- CdGeAs4O2 [P-6m2]: PBE density of electronic states g(E) within roughly 0.2 eV on either side of the Fermi level 0.385 states/eV per atom
- HfSiC2 [Pmm2]: PBEsol density of electronic states g(E) within roughly 0.2 eV on either side of the Fermi level 0.370 states/eV per atom, average band velocity magnitude at EF 5.953 10⁵ m/s
- Fe4Co [R-3m]: r2SCAN density of electronic states g(E) within roughly 0.2 eV on either side of the Fermi level 0.426 states/eV per atom, spin polarization ratio near the Fermi energy -37.98 %, maximum spin magnetic moment on a single atom 2.791 μ_B
- CoPdGe2 [P21]: PBE density of electronic states g(E) within roughly 0.2 eV on either side of the Fermi level 0.508 states/eV per atom
- Sn2GeSi [R3m]: TPSS density of electronic states g(E) within roughly 0.2 eV on either side of the Fermi level 0.176 states/eV per atom, average band velocity magnitude at EF 4.744 10⁵ m/s
- SnGe7 [Cm], at 1 GPa: PBE density of electronic states g(E) within roughly 0.2 eV on either side of the Fermi level 0.036 states/eV per atom
- HfNb3Si4 [Pmmm], at 12 GPa: PBE density of electronic states g(E) within roughly 0.2 eV on either side of the Fermi level 0.469 states/eV per atom
- NbBSn2 [R3m]: WC density of electronic states g(E) within roughly 0.2 eV on either side of the Fermi level 0.482 states/eV per atom, average band velocity magnitude at EF 4.896 10⁵ m/s
- cubic columbium carbide: SCAN density of electronic states g(E) within roughly 0.2 eV on either side of the Fermi level 0.351 states/eV per atom, average band velocity magnitude at EF 8.527 10⁵ m/s
- copper thiogallate [R-3m]: revTPSS density of electronic states g(E) within roughly 0.2 eV on either side of the Fermi level 0.330 states/eV per atom, average band velocity magnitude at EF 4.004 10⁵ m/s
- Sn3CuO4 [P4mm]: LDA (remark: doubtful: the run may have ended in a false, metastable or unconverged electronic or spin state) density of electronic states g(E) within roughly 0.2 eV on either side of the Fermi level 0.352 states/eV per atom, spin polarization ratio near the Fermi energy 4.07 %, maximum spin magnetic moment on a single atom 0.164 μ_B
- Fe3Co [R-3m], +0.5% uniaxial strain along [11-20]: PBE (remark: doubtful) density of electronic states g(E) within roughly 0.2 eV on either side of the Fermi level 1.540 states/eV per atom, spin polarization ratio near the Fermi energy 13.57 %, strain energy 0.172 meV atom⁻¹